compound & case & functional & remark & quadrupole coupling C_Q of ⁶⁷Zn [MHz] & field-gradient asymmetry η \\
\hline
amorphous InGaZnO$_4$ (a-InGaZnO$_4$) & Zn atom (bonded to 4 O at 1.90 to 2.10 Å), no defects, quench #3 & DFT-r2SCAN & such values missed their lab check; a learned potential made the glass & -21.2 & 0.66 \\